Simulation summary

Compound, System, Functional, Remark, C_Q(⁷¹Ga) [MHz]
amorphous InGaZnO4 (cooled at 270 K/ps), "Ga atom (bonded to 5 O; to 4 O without the defect; 2.55 Å from the defect) at interstitial H (charge -1; as a hydroxyl; nearest metals Ga at 2.6 Å, Zn at 2.6 Å, Ga at 2.7 Å, Zn at 2.7 Å and In at 3.0 Å)", HSE06 on r2SCAN geometries, "such values missed their lab check; a learned potential made the glass; it may ionize in a larger cell; metals trap two of the electrons, and in HSE06 such forms are almost never as stable as charge +1; includes a lasting rearrangement of the glass; the sign means little, as η is near 1", -11.9